Calculated properties

cubic C (Fd-3m, cubic), magnesium–vacancy complex (Mg_{C}–V_{C}), charge -1, spin 3/2, about C2h symmetry, nucleus: C with 4 C at 1.54 to 1.55 Å, 2.42 Å from the atom with the most spin, mean of 4 alike
functional: PBEsol on HSE06 geometries
remark: the ground state is unsure; not a gapped ground state in this method
¹³C Fermi contact term a: 7.22 MHz
anisotropic ¹³C HFC A_aniso (A∥ = A_iso + 2A_aniso): 1.39 MHz
atomic spin population (Voronoi partitioning): 0.030 electrons

4H-SiC (P63mc), S on C's site next to Ti on Si's site, 4H polytype, charge 0, spin 1, on the quasi-cubic site of C and the quasi-cubic site of Si, about C3v symmetry, nucleus: C with 4 Si at 1.87 to 1.89 Å, 4.06 Å from the atom with the most spin, mean of 6 alike
functional: DD-PBE0 on HSE06 geometries
¹³C Fermi contact term a: 6.85 MHz
anisotropic ¹³C HFC A_aniso (A∥ = A_iso + 2A_aniso): 0.46 MHz
atomic spin population (Voronoi partitioning): 0.009 electrons

baddeleyite (O2Zr), carbon–magnesium complex (C_{O}–Mg_{Zr}), charge 0, spin 1, on the O site with 3 Zr at a mean 2.09 Å, about C1 symmetry, nucleus: C with 1 O at 1.32 Å, 3 Zr at 2.36 to 2.71 Å and 1 Mg at 2.40 Å, part of the defect and with the most spin
functional: hybrid DFT (HSE06)
¹³C Fermi contact term a: 47.3 MHz
anisotropic ¹³C HFC A_aniso (A∥ = A_iso + 2A_aniso): -30.4 MHz
atomic spin population (Voronoi partitioning): 1.198 electrons
spin-up minus spin-down s occupation in the atom's PAW sphere: 0.034 electrons
p-projected spin magnetization within the atom's PAW sphere: 0.598 electrons

wurtzite AlN (P63mc), C on N's site next to Ca on Al's site, charge -1, spin 1/2, about C3v symmetry, nucleus: C with 3 Al at 1.92 Å and 1 Ca at 2.25 Å, part of the defect and with the most spin
functional: PBEsol on HSE06 geometries
¹³C Fermi contact term a: 40.3 MHz
anisotropic ¹³C HFC A_aniso (A∥ = A_iso + 2A_aniso): 57.8 MHz
atomic spin population (Voronoi partitioning): 0.655 electrons